Q: What does r2SCAN+rVV10 give for Ba3Nb2O8(0001) with a silver(111) overlayer, fit 2?
A: The shortest distance across is 2.81 Å and the interface dipole is 2.15 eV.

Task: estimate the r2SCAN+rVV10 result for copper tantalum selenide (100) with a sodium chloride (100) overlayer.
Answer: shortest distance across 2.44 Å

Q: What does r2SCAN+rVV10 give for t-HfO2(001) with a tetragonal molybdenum dioxide (001) overlayer?
A: The shortest distance across is 2.04 Å and the interface dipole is -1.19 eV.

Task: estimate the r2SCAN+rVV10 result for hafnium silicate (100) with a ruthenium dioxide (110) overlayer.
Answer: shortest distance across 2.15 Å and interface dipole -0.330 eV

Task: estimate the r2SCAN+rVV10 result for Ni3Sn4(100) with a Ba3SnO(100) overlayer.
Answer: shortest distance across 2.47 Å

Q: What does r2SCAN+rVV10 give for lithium chloride (100) with a holmium(10-10) overlayer?
A: The shortest distance across is 2.76 Å and the interface dipole is 1.10 eV.

Task: estimate the r2SCAN+rVV10 result for AuSn(10-11) with a titanium nitride (100) overlayer.
Answer: shortest distance across 2.39 Å

Q: What does r2SCAN+rVV10 give for silica(101) (I-42d) with a strontium orthovanadate (0001) overlayer?
A: The shortest distance across is 1.62 Å.

Task: estimate the r2SCAN+rVV10 result for Im-3m Na(100) on Fm-3m CaO(100).
Answer: shortest distance across 2.43 Å and interface dipole 1.17 eV

Task: estimate the r2SCAN+rVV10 result for bismuth metasilicate (100) with a sodium chloride (100) overlayer.
Answer: shortest distance across 2.29 Å and interface dipole -1.13 eV

Q: What does r2SCAN+rVV10 give for potassium hydride (100) with a Hf3AlN(001) overlayer?
A: The shortest distance across is 2.07 Å and the interface dipole is 3.42 eV.

Task: estimate the r2SCAN+rVV10 result for Fm-3m HoTe(100) on Fm-3m MgO(100).
Answer: shortest distance across 3.51 Å and interface dipole -0.0294 eV

Task: estimate the r2SCAN+rVV10 result for magnesium oxide (100) with a vanadium aluminum carbide (0001) overlayer.
Answer: shortest distance across 2.44 Å and interface dipole 2.63 eV

Task: estimate the r2SCAN+rVV10 result for Fm-3m Al(111) on P-3m1 MgCl2(0001).
Answer: shortest distance across 3.61 Å and interface dipole 0.250 eV

Q: What does r2SCAN+rVV10 give for strontium sulfide (100) with a tin(100) overlayer?
A: The shortest distance across is 2.75 Å and the interface dipole is 0.885 eV.

Task: estimate the r2SCAN+rVV10 result for P21/m HfTe3(001) on P4/nmm BiOCl(001).
Answer: shortest distance across 3.74 Å and interface dipole -0.113 eV